amorphous SiO2 with 4.1 OH per nm², reaction [C2H3O2]* + Ru(acac)3 → acac* + [C2H3O2]Ru(acac)2 (Ru(acac)3 = tris(acetylacetonato)ruthenium) at a full inhibitor layer of acetic acid (bound by AcOH + OH* → C2H3O2* + H2O; 3.4 per nm²), 1.45 nm² cell, gas at 10 Pa
functional: transition-state theory on rev-vdW-DF2//r2SCAN+rVV10
remark: not checked against measurements; crowded by its periodic images; from a constrained structure, not a true saddle; one patch of a glass that a learned potential made; the slab has a lower form; with estimated vibrations
log10 of the net rate per site in s⁻¹ at 150 °C, for this reaction in the absence of competing ones: -22.8
log10 of the net rate per site in s⁻¹ at 250 °C, for this reaction in the absence of competing ones: -19.4
log10 of the net rate per site in s⁻¹ at 350 °C, for this reaction in the absence of competing ones: -17.0